First-principles data

Calculations on K2CdGeSe3S (Cm) with PET-OMat-S (machine-learned potential) yield a bulk modulus B of 20 GPa.
With PET-MAD-S 1.6+D3(BJ) (machine-learned potential), we obtain for Sn2GeSSe5 (Cm) a bulk modulus B of 38 GPa.